- HfIr2Zn in Fm-3m: r2SCAN Hf 5d electron count per atom (filled states) 3.1, centre of gravity of the occupied Hf 5d states with respect to the Fermi energy -3.86 eV, Ir 5d electron count per atom (filled states) 8.1, centre of gravity of the occupied Ir 5d states with respect to the Fermi energy -3.41 eV, Zn 3d electron count per atom (filled states) 10, centre of gravity of the occupied Zn 3d states with respect to the Fermi energy -7.55 eV
- La2Pd3Ge in Fmmm: r2SCAN Bader volume averaged over La sites 22.0 Å³, Bader volume averaged over Pd sites 23.7 Å³, Bader volume averaged over Ge sites 21.6 Å³
- Mg2Zr in Cmcm: r2SCAN ωp 4.22 eV, RMS Fermi velocity 4.78 ×10⁵ m/s, product of resistivity and mean free path 14.3 ×10⁻¹⁶ Ω m², ħω_p,min 3.59 eV, maximum Drude plasma frequency 4.57 eV, ρ × λ (best axis) 12.3 ×10⁻¹⁶ Ω m²
- Cu15Al4Sn in P4/mmm: r2SCAN width of the hyperbolic frequency range 0.00 eV, interband ε2 averaged over 800–2500 nm 15
- BiMnO(AsO4) in P-1: r2SCAN+U 11 component of the elastic stiffness tensor in Voigt notation 109 GPa, 12 component of the elastic stiffness tensor in Voigt notation 37.7 GPa, 13 component of the elastic stiffness tensor in Voigt notation 42.2 GPa, 22 component of the elastic stiffness tensor in Voigt notation 112 GPa, 23 component of the elastic stiffness tensor in Voigt notation 42.7 GPa, 33 component of the elastic stiffness tensor in Voigt notation 127 GPa
- Ta2VS6 in Cm: r2SCAN+rVV10 hole DOS mass mdh 7.6 m0, hole effective density of states (Nv) at room temperature 5.3e+20 per cm³, spacing between the uppermost valence band and the next one of like spin 0.00 eV
- SrAu2InAl in P4/nmm: r2SCAN electric field gradient Vzz at Sr 2.15 ×10²¹ V/m², Sr-site field-gradient asymmetry parameter 0.00, modulus of the strontium nuclear quadrupole coupling e²Qq/h 15.8 MHz, Sr NQR frequency ν_NQR (highest line) 2.64 MHz, electric field gradient Vzz at In -5.04 ×10²¹ V/m², In-site field-gradient asymmetry parameter 0.00
- Ba3ScIr2O9 in P-3m1: HSE06 magnitude of the largest Ir magnetic moment within atomic spheres 0.74 μ_B, magnitude of the largest O magnetic moment within atomic spheres 0.21 μ_B
- Rb2HgHfI6 in R-3: r2SCAN+rVV10 centroid of the occupied I 5p PDOS (E_VBM = 0) -2.12 eV
- C2H9BKN in P2_1/c: r2SCAN+rVV10 G 5.4 GPa, elastic modulus 13.9 GPa, Poisson's ratio ν 0.30, volumetric mass density 1.21 g/cm^3, bulk modulus (K) 11.3 GPa, universal anisotropy factor AU 1.1
- C3H14FInN2O6P2 in P-1: r2SCAN+rVV10 G 12.3 GPa, elastic modulus 32.6 GPa, Poisson's ratio ν 0.32, volumetric mass density 2.40 g/cm^3, bulk modulus (K) 27.7 GPa, universal anisotropy factor AU 2.8
- Sr2Fe2O5 in Fmmm: r2SCAN+U K0 122 GPa